We ran transition-state theory on ωB97M-V//r2SCAN+rVV10 on H2 adsorbed on amorphous HfO2 with 6.7 OH per nm², carrying the product of O-H* + Ru(dmpd)2 → O-Ru(dmpd)* + Hdmpd (1.19 nm² cell) (remark: not checked against measurements; one patch of a glass that a learned potential made; the precursor's own reaction is doubtful) and found that its Arrhenius E<sub>a</sub> for molecular desorption at 250 °C is 0.27 eV, its log10 of the molecular desorption rate constant in s⁻¹ at 150 °C is 12.3 and its log10 of the molecular desorption rate constant in s⁻¹ at 250 °C is 12.9.
When Mo(CO)6 adsorbed on NH<sub>2</sub>-covered SiO<sub>2</sub>(101) in the α-cristobalite phase with an areal density of 4.9 NH<sub>2</sub>/nm² (simulation cell cross-section 1.63 nm²) is calculated with transition-state theory on optB88-vdW//r2SCAN+rVV10 (remark: not checked against measurements; the slab has a lower form; the surface is metastable, as it has a lower form), the Arrhenius E<sub>a</sub> for molecular desorption at 250 °C is 0.51 eV, the log10 of the molecular desorption rate constant in s⁻¹ at 150 °C is 10.5, the log10 of the molecular desorption rate constant in s⁻¹ at 250 °C is 11.7, the log10 of the molecular desorption rate constant in s⁻¹ at 350 °C is 12.5 and the log10 of the molecular desorption rate constant in s⁻¹ at 450 °C is 13.0.
When methoxo(methyl)bis(methylcyclopentadienyl)hafnium adsorbed on a full inhibitor layer of aniline (bound by aniline → C6H6N* + ½ H2; 2.7 per nm²), less one molecule per cell, on clean W(110) (simulation cell cross-section 1.48 nm²) is calculated with transition-state theory on optB88-vdW//r2SCAN+rVV10 (remark: not checked against measurements; with estimated vibrations), the Arrhenius E<sub>a</sub> for molecular desorption at 250 °C is 1.17 eV, the log10 of the molecular desorption rate constant in s⁻¹ at 150 °C is 4.8, the log10 of the molecular desorption rate constant in s⁻¹ at 250 °C is 7.5 and the log10 of the molecular desorption rate constant in s⁻¹ at 350 °C is 9.3.
We ran transition-state theory on optB88-vdW//r2SCAN+rVV10 on Mo(CO)6 adsorbed on a full inhibitor layer of iodoethane (bound by EtI → C2H5* + I*; 1.7 per nm²) on clean TiN(100) (simulation cell cross-section 1.78 nm²) (remark: not checked against measurements; its electronic state is in doubt; with estimated vibrations) and found that its Arrhenius E<sub>a</sub> for molecular desorption at 250 °C is 1.34 eV, its log10 of the molecular desorption rate constant in s⁻¹ at 150 °C is 2.9, its log10 of the molecular desorption rate constant in s⁻¹ at 250 °C is 6.0 and its log10 of the molecular desorption rate constant in s⁻¹ at 350 °C is 8.0.